* 4H-PbI$_{2}$, free-standing 2D crystal, 1-layer: PBE+D3(BJ) cleavage energy E$_{cl}$ 0.20 J m⁻²
* NaFeAs (space group P4/nmm), (100) surface, 7.9 Å film: DFT-PBEsol (remark: doubtful: it includes the strain energy of another functional's geometry) E$_{surf}$ 1.22 J m⁻²
* In$_{4}$AlP$_{5}$ (space group No. 82), substitutional tellurium impurity at the phosphorus site (Te$_{P}$) (next to 4 In), 1 in every 15 substituted: PET-MAD-S 1.6 (machine-learned potential) energy of substitution 0.21 eV
* TlVO3 (space group R-3): PET-OMat-S (machine-learned potential) elastic tensor component C$_{44}$ 3.12 GPa, maximum phonon frequency at Γ (simulation cell) 923.5 cm⁻¹
* PtPdSi2 (space group Pmc21), (010) surface, 6.1 Å film: DFT-PBE E$_{surf}$ 1.83 J m⁻²
* AlP, film, in (110) orientation,, thickness ≈ 8 Å, As substituted for the outermost P: DFT-PBE ionization potential 5.46 eV
* WMoAl$_{10}$ (space group No. 149), substitutional iron impurity at the aluminum site (Fe$_{Al}$) (site 5 of 5), 1 in every 40 substituted: DFT-PBE (remark: doubtful) energy of substitution 0.62 eV
* Mg$_{4}$SiGe (space group No. 166), (11$\bar{2}$0) slab, 9.0 Å thick layer: MS2 EA 3.17 eV
* GaAl$_{3}$As$_{4}$ (space group No. 6): DFT-r2SCAN atomic volume 22.8 Å³/atom
* WMoSe$_{4}$ (space group No. 51), substitutional phosphorus impurity at the selenium site (P$_{Se}$) (next to 2 Mo and 1 W), 1 in every 16 substituted: MACE-MPA-0+D3(BJ) (machine-learned potential) energy of substitution 1.15 eV
* TiCo$_{6}$Si$_{6}$ (space group No. 191): LDA (VWN) density of states within about 0.4 eV of the Fermi energy 0.657 states/eV per atom
* B1 CsI, (110) slab, 10.8 Å thick layer: DFT-PBEsol mean nearest-neighbor separation 3.720 Å, distance between the top and bottom atomic planes of the slab 7.989 Å, smallest interatomic separation 3.709 Å
* Al$_{2}$GaP$_{2}$As (space group No. 156): DFT-r2SCAN calculated band gap 1.78 eV
* Sn$_{2}$Ge$_{2}$Se$_{3}$Te (space group No. 6), free-standing 2D crystal, 2L: PBE0@PBE (remark: doubtful) ionization potential 4.55 eV
* TiSiC2 (space group P3m1), neutral Ti interstitial, 36-atom cell, from the pure elements: RPBE (remark: doubtful: it includes the strain energy of another functional's geometry) energy of formation 2.76 eV
* Ga$_{5}$Al$_{3}$As$_{8}$ (space group No. 156), neutral arsenic-on-gallium antisite (As$_{Ga}$) (site 2 of 5), 48 atoms per supercell, pure elements as reference: DFT-PBEsol (remark: doubtful: it includes the strain energy of another functional's geometry) energy of formation 1.92 eV
* KSnAs (space group P63mc), Ga substituting for Sn, 1 in 8: DFT-r2SCAN unit cell dimension a 4.141 Å, unit cell dimension c 12.64 Å, average bond length at the dopant site (3 nearest neighbors) 2.533 Å, volume change per atom -1.211 %
* InAlAsSb (space group P3m1), neutral Sb-on-As antisite (next to 4 In), 36-atom cell, from the pure elements: DFT-PBEsol energy of formation 0.36 eV
* alpha-cristobalite SiO2 (space group P41212), (001) surface, 5.2 Å film: DFT-PBE (remark: doubtful: it includes the strain energy of another functional's geometry) E$_{surf}$ 2.11 J m⁻² [measured: SiO2 (amorphous): mean surface energy = 0.27 J/m² (surface enthalpy)]
* TiTaWN$_{3}$ (space group No. 156), neutral tungsten-on-titanium antisite (W$_{Ti}$), 24 atoms/cell: DFT-PBEsol density of states within about 0.4 eV of the Fermi energy 0.203 states/eV per atom
* Ta$_{2}$TiVO$_{8}$ (space group No. 8): DFT-HSE06 total magnetic moment per atom 0.22 μ_B/atom
* scheelite-type SrMoO$_{4}$: HSE06@PBE calculated largest E$_{g}$ near the Fermi energy 5.524 eV, calculated energy separation between the highest filled and lowest empty states 5.524 eV
* W$_{4}$Se$_{5}$Te$_{3}$ (space group No. 6), neutral tellurium monovacancy (V$_{Te}$) (site 2 of 3), 24 atoms per supercell, pure elements as reference: rev-vdW-DF2 energy of formation 2.62 eV
* MoVS$_{2}$Se$_{2}$ (space group No. 156), neutral sulfur-on-selenium antisite (S$_{Se}$) (next to 3 Mo), 24 atoms/cell: DFT-r2SCAN density of states within about 0.4 eV of the Fermi energy 0.149 states/eV per atom, near-E$_{F}$ spin polarization -35.18 %, total magnetic moment per cell 3.527 Bohr magnetons, maximum site-projected spin moment 0.962 Bohr magnetons